Computed values

crystal & system & theory & remark & result \\
\hline
a regular Si-N bond near the interface of nitrided SiO2 on the polar faces of 4H-SiC & 1.2 Å into the 4H-SiC from interface 2, the C face, (000-1), of 4H-SiC against nitrided SiO2, total charge 0, reaction: among the atoms of Si-N + H2O, a step that breaks O-H and forms N-H and Si-O & RPBE + transition-state theory with a kT/h prefactor & one path at one site in one model; a more direct path may be much lower; not checked against measurements & log10 of the ZPE-corrected forward rate constant in s⁻¹ at 125 °C 10.0; log10 of the ZPE-corrected forward rate constant in s⁻¹ at 400 °C 11.4 \\
an O vacancy near the interface of amorphous La2O3 on amorphous SiO2 & 5.9 Å into the amorphous SiO2 from interface 1, total charge 0, reaction: Si-Si + H2O → Si-OH + H-Si & HISS + transition-state theory with a kT/h prefactor & one path at one site in one model; not checked against measurements & log10 of the ZPE-corrected forward rate constant in s⁻¹ at 125 °C -1.9; log10 of the ZPE-corrected forward rate constant in s⁻¹ at 400 °C 4.4; decadic logarithm of the ZPVE-corrected rate constant of the reverse reaction in s⁻¹ at 125 °C -17.7; decadic logarithm of the ZPVE-corrected rate constant of the reverse reaction in s⁻¹ at 400 °C -5.0 \\
a Si dangling bond (backed by three O) near the interface of SiO2 on Si0.5Ge0.5(001) strained to Si & 3.6 Å into the amorphous SiO2 from interface 2, total charge 0, reaction: Si-H + NH3 → Si-NH2 + H2 & r2SCAN + transition-state theory with a kT/h prefactor & one path at one site in one model; the reactants have a lower arrangement; not checked against measurements & log10 of the ZPE-corrected forward rate constant in s⁻¹ at 125 °C -2.4; log10 of the ZPE-corrected forward rate constant in s⁻¹ at 400 °C 4.1 \\
vacant oxygen site near the boundary between amorphous SiO2 and the (-201) face of β-phase Ga2O3 & 0.4 Å into the amorphous SiO2 from interface 1, total charge 0, reaction: the O vacancy + H2 → 2 H on its cations & r2SCAN+rVV10 + transition-state theory with a kT/h prefactor & one path at one site in one model; not checked against measurements & log10 of the ZPE-corrected forward rate constant in s⁻¹ at 125 °C 6.9; log10 of the ZPE-corrected forward rate constant in s⁻¹ at 400 °C 9.6; decadic logarithm of the ZPVE-corrected rate constant of the reverse reaction in s⁻¹ at 125 °C -23.7; decadic logarithm of the ZPVE-corrected rate constant of the reverse reaction in s⁻¹ at 400 °C -8.5 \\